DFT results

compound & symmetry & case & measured & method & remark & result \\
\hline
15R-SiC & R3m, No. 160 & - & SiC (phase not stated): hole mass 1 m_e (mean value) & GFN1-xTB (tight binding) & - & harmonic mean of the directional hole effective masses 1.035 m_0 \\
Ga3AlO6 & Cm, No. 8 & +1.6% isotropic strain within the (001) plane & - & PBE+D3(BJ) & doubtful & harmonic mean of the directional hole effective masses 5.241 m_0 \\
Sn2S3Se & Ima2, No. 46 & +2% isotropic strain within the (001) plane & - & GGA-PBEsol & doubtful & harmonic mean of the directional hole effective masses 0.748 m_0 \\
Na2SrSnS4 & I-42m, No. 121 & - & - & r²SCAN & - & harmonic mean of the directional hole effective masses 1.301 m_0 \\
GaAlP2 & P-4m2, No. 115 & -1.6% isotropic strain within the (100) plane & - & RPBE+D3 & - & harmonic mean of the directional hole effective masses 0.290 m_0; energy difference ΔE with respect to the unstrained lattice 5.962 meV per atom; avg. in-plane stress (+ = tension) -2.874 GPa \\
GeSnBr4 & P4/nmm, No. 129 & - & - & LDA & - & harmonic mean of the directional hole effective masses 0.357 m_0 \\
CsKPb2I6 & P4/mmm, No. 123 & - & - & GGA-PBEsol & - & harmonic mean of the directional hole effective masses 0.117 m_0 \\
W2Mo2Se7Te & P3m1, No. 156 & +2% isotropic strain within the (0001) plane & - & PBE+D3(BJ) & - & harmonic mean of the directional hole effective masses 1.025 m_0; energy difference ΔE with respect to the unstrained lattice 10.40 meV per atom; avg. in-plane stress (+ = tension) 4.059 GPa \\
ScAlN2 & R-3m, No. 166 & - & - & GGA-PBEsol & - & harmonic mean of the directional hole effective masses 0.471 m_0 \\
Ge2HfN4 & Pm & - & - & GGA-PBE & doubtful & harmonic mean of the directional hole effective masses 2.472 m_0 \\
TiSiO4 & Cmmm, No. 65 & - & - & GGA-PBE & - & harmonic mean of the directional hole effective masses 1.898 m_0; Hill shear modulus 144.5 GPa; Hill Young's modulus E_H 359.9 GPa \\
KBaF3 & Pm-3m, No. 221 & - & - & AM05 & doubtful & harmonic mean of the directional hole effective masses 1.797 m_0 \\
NaLaZr2O6 & Amm2, No. 38 & - & - & GGA-PBE & - & harmonic mean of the directional hole effective masses 1.528 m_0 \\
Sr4PtO6 & R-3c, No. 167 & -2% axial strain in the [1-100] direction & - & GGA-PBEsol & doubtful & harmonic mean of the directional hole effective masses 1.462 m_0 \\
LiLaTi2O6 & Pmm2, No. 25 & - & - & r²SCAN & doubtful & harmonic mean of the directional hole effective masses 1.461 m_0 \\
Zn5SSe2Te2 & R3m, No. 160 & uniaxial ε_[11-20] = +2.4%, ε_⊥ = 0 & - & GGA-PBE & doubtful: the differences between the cells may be largely numerical noise or rounding & harmonic mean of the directional hole effective masses 0.191 m_0 \\